{"formula": "GaSnSbO6", "sg": "P42nm", "case": "(210) surface", "xc": "r²SCAN", "remark": "may be polar", "surface energy σ [J/m^2]": 1.60}